{"compound": "trigonal Mg2 S3 Sr1", "space_group": "P-3m1", "system": "Al(Mg)", "method": "r²SCAN with HSE06 band edges", "remark": "further charges may be stable", "unpaired electrons (charge +1)": 0.00, "unpaired electrons (charge 0)": 1}
{"compound": "ordered In0.5Ga0.5As", "system": "migration of the La interstitial, ordered zinc-blende, 3+ charge state", "method": "HSE", "migration barrier (within the (0 0 1) plane) [eV]": 0.84}